Computed values

compound	case	functional	remark	closest approach of the molecule's N to any surface Zr atom [Å]	closest approach of the molecule's Mo to any surface O atom [Å]	closest approach of the molecule's N to any surface H atom [Å]	maximum Mo-N bond strain in the molecule on adsorption [%]	net Bader charge of the adsorbed molecule [e]
monoclinic ZrO$_{2}$($\bar{1}$11), hydroxylated (4.5 bridging OH per nm²)	bis(tert-butylimido)bis(dimethylamido)molybdenum adsorbed, in-plane cell area 1.33 nm²	r2SCAN+rVV10	includes a rearrangement of the surface	2.40	2.29	1.72	11	0.06